Computed values

compound & system & functional & Bader partial charge on the reacting Ti atom in the transition-state structure [e] & Bader partial charge on the reacting O atom in the transition-state structure [e] & Bader partial charge on the reacting Mo atom in the transition-state structure [e] & Bader partial charge on the reacting Cl atom in the transition-state structure [e] \\
\hline
clean TiN(100) surface & reaction [CHO2]* + MoO2Cl2 → Cl* + [CHO2]MoO2Cl* at a full inhibitor layer of HCOOH (bound by HCOOH → CHO2* + ½ H2; 5.6 per nm²), less one molecule per cell,, surface cell area 1.78 nm² & r2SCAN+rVV10 & 1.89 & -1.25 & 2.37 & -0.59 \\